First-principles data

DFT-PBEsol gives Sc2GaAl2N5 in R-3m an elastic constant C13 of 95.44 GPa, an elastic constant C33 of 503.4 GPa, an elastic constant C44 of 121.2 GPa and a Poisson's ratio (Hill average) of 0.243.
DFT-r2SCAN predicts that a neutral Al-site vacancy in SrAlSi2 in P-3m1 (32-atom simulation cell, with respect to the elemental phases) has a formation energy of 2.6 eV.
r2SCAN+rVV10 gives Pb6Se2SBr6 in C2/m a volume of 32 Å³/atom.
DFT (LDA) predicts that Y3AlN4 in Pm-3m has a computed band gap of 0.0 eV.
r2SCANh predicts that InAl4Sb5 in Imm2 has a median energy of the optical transitions of 4.316 eV.
DFT-HSE06 gives Hg2Zn2SeTe3 in P3m1 (remark: doubtful: it includes the strain energy of another functional's geometry) a formation energy of -0.4 eV/atom.
DFT-PBEsol gives ScBiS3 in P21/m a transverse speed of sound in a polycrystal of 1.932 km/s and an elastic Debye temperature of 219.8 K.
r2SCAN+SOC predicts that the (100) surface of TaPd in P4/nmm (4.9 Å film) has a work function of 4.1 eV.
DFT-HSE06 predicts that a neutral Br-site vacancy (site 1 of 2) in Na2YTlBr6 in R3 (periodic cell with 40 atoms) has a computed widest gap near the Fermi level of 3.199 eV, a computed gap between filled and empty levels of 1.079 eV, a net spin moment of the cell of 1 μB and a largest spin moment on one atom of 0.162 μB.
DFT-HSE06 predicts that PbSnSe2 in R-3m has a computed smallest direct gap of 0.214 eV.
DFT-HSE06 predicts that a neutral Pt antisite on the Ge site in Zr2PtGe2 in P4/mbm (30-atom simulation cell, with respect to the elemental phases) (remark: doubtful: it includes the strain energy of another functional's geometry) has a formation energy of -0.7 eV.
DFT-HSE06 predicts that the (100) surface plane of LaRuPdSi2 in I-4m2 (slab thickness = 10.3 Å) has a density of states within about 0.2 eV of the Fermi level of 0.294 states/eV per atom.
DFT-r2SCAN gives IrSn2 in Fm-3m a density of states within about 0.4 eV of the Fermi level of 0.405 states/eV per atom.
r2SCAN+rVV10 gives a Pb atom occupying a Sn lattice site in Fe3SnC in Pm-3m (1 out of 8) a density of states within about 0.4 eV of the Fermi level of 0.651 states/eV per atom, a spin polarisation near the Fermi level of -44.31 %, a net spin moment of the cell of 47.33 μB and a largest spin moment on one atom of 2.070 μB.
SevenNet-0 (machine-learned potential) gives MoAl4 in I4/m (remark: doubtful: it relaxed to a cell whose proportions differ from the given one's by over 8%; without LO-TO splitting) a highest zone-center phonon frequency of 233 cm-1.
DFT-PBEsol gives the (101) surface of Hf4ZrCu in P4/mmm (12.1 Å film) a surface energy of 2.1 J/m2.
DFT-HSE06 gives the (100) surface of CdAs2 in P41212 (8.4 Å film) a computed smallest direct gap of 0.853 eV.
DFT-r2SCAN gives Fe substituting for Ni (site 2 of 3) in Pd3Ni3GeSi5 in P4mm (1 in 12) a density of states within about 0.4 eV of the Fermi level of 0.245 states/eV per atom.
DFT-r2SCAN predicts that the (010) surface plane of ZrTi2WN2 in Amm2 (slab thickness = 13.8 Å) has a mean distance to the nearest neighbour of 2.088 Å, a distance between the film's outermost nuclei of 12.90 Å and a shortest distance between two atoms of 2.012 Å.
PBEsol+SOC gives Np2Rh2In in P4/mbm a density of states within about 0.2 eV of the Fermi level of 2.240 states/eV per atom, a largest spin moment on one atom of 2.809 μB and a largest orbital moment on one atom, in size of 2.688 μB.
DFT-HSE06 gives the (100) surface plane of CrB-type LaGa (slab thickness = 6.7 Å) a work function of 3.2 eV.
PET-OMAD-S (machine-learned potential) predicts that Pd2InGa in P63/mmc has a shear modulus (Hill average) of 44.64 GPa, a Young's modulus (Hill average) of 119.9 GPa, an elastic constant C11 of 193.9 GPa, an elastic constant C12 of 99.99 GPa, an elastic constant C13 of 103.0 GPa and an elastic constant C33 of 152.0 GPa.
r2SCAN+D3(BJ) predicts that a neutral Nb antisite on the W site in NbWS3Te in Pm (36-atom simulation cell, with respect to the elemental phases) has a formation energy of -1.0 eV.
DFT-r2SCAN predicts that a S atom occupying a Se lattice site in YBiSe in P4/nmm (12.5% S-doped) has a lattice constant a of 4.257 Å, a lattice constant c of 8.907 Å, a mean distance from the doped site to its 5 nearest neighbours of 2.985 Å and a change in volume per atom of -0.673 %.